First-principles data

We ran r2SCAN+D3(BJ)-ATM on La<sub>2</sub>RuAlO<sub>6</sub> in R-3 and found that its computed E<sub>gap</sub> is 0.00 eV.

When a neutral S vacancy (site 4 of 4) in WMo2VS8 in P-6m2 (36-atom cell, from the pure elements) is calculated with r2SCAN+D3(BJ), the defect formation enthalpy ΔH<sub>f</sub> is 1.74 eV.

We ran r2SCAN on the (110) Ta<sub>3</sub>Nb<sub>4</sub>Mn surface in P4/mmm (4.5 Å film) (remark: doubtful: the cells may be in different spin or electronic states, so their differences needn't come from the stated change) and found that its net spin moment is 0.21 μB/atom.

When Ru<sub>2</sub>OsP<sub>12</sub> in P1 is calculated with r2SCAN, the onset of the high-absorption region (α ≥ 10/μm) is 2.045 eV, the reflectance (589 nm) is 43.28 %, the index of refraction n for 589 nm light is 4.777, the imaginary refractive index (589 nm) is 0.560, the index of refraction n for 193 nm light is 2.185 and the imaginary refractive index (193 nm) is 2.990.

When OsSbS in P2<sub>1</sub>/c is calculated with PBEsol, the atomic volume is 18.4 Å^3/atom.

We ran AK13 on AlGa4N3As2 in P1 and found that its computed E<sub>gap</sub> is 1.51 eV.

We ran BLYP on Cs<sub>2</sub>KIrF<sub>6</sub> in Fm-3m and found that its min. optical phonon freq. at Γ (imag. as negative) is 58.39 cm⁻¹.

When neutral interstitial Sc in Sc<sub>8</sub>InS<sub>4</sub> in I4/m (26-atom cell) is calculated with r2SCAN (remark: doubtful: the result may have an error that comes from the set-up or the analysis), the largest displacement magnitude among host-lattice atoms is 2.516 Å.